Simulation summary

| Crystal | Case | Functional | Result |
|---|---|---|---|
| aqueous [TaO(C6H4NO2)(OH)2(H2O)] | octahedral, singlet, ligand bound by 1 carboxyl O and 1 ring N; ligand, in any protonation state: picolinate | B3LYP-D4/C-PCM with 12 explicit outer waters | average distance from tantalum to the coordinated carboxyl oxygen 2.094 Å; ⟨r(Ta–N_ring)⟩ 2.318 Å; ⟨r(Ta–O_oxo)⟩ 1.800 Å; mean Ta–O(hydroxido) bond length 1.931 Å; average Ta–OH₂ bond length 2.292 Å; number of solute–H···OH₂ hydrogen bonds to the outer waters 4 |
| aqueous [TaO(C2H4NO2)2(OH)(H2O)] complex | pentagonal bipyramidal, singlet, ligand bound by 2 amine N and 2 carboxyl O; ligand, in any protonation state: glycinate | B3LYP-D4/C-PCM with 12 explicit outer waters | average distance from tantalum to the coordinated carboxyl oxygen 2.120 Å; average Ta–N(amine) bond length 2.295 Å; ⟨r(Ta–O_oxo)⟩ 1.768 Å; mean Ta–O(hydroxido) bond length 2.042 Å; average Ta–OH₂ bond length 2.289 Å; number of solute–H···OH₂ hydrogen bonds to the outer waters 5 |
| aqueous [Ta(C3H2O4)(C3H3O4)(OH)2(H2O)] | octahedral, singlet, ligand bound by 3 carboxyl O, protonated at carboxyl O; ligand, in any protonation state: malonate | B3LYP-D4/C-PCM with 12 explicit outer waters | average distance from tantalum to the coordinated carboxyl oxygen 2.030 Å; mean Ta–O(hydroxido) bond length 1.873 Å; average Ta–OH₂ bond length 2.224 Å; number of solute–H···OH₂ hydrogen bonds to the outer waters 4; hydrogen-bond number NHB (donor: outer waters, acceptor: solute) 7 |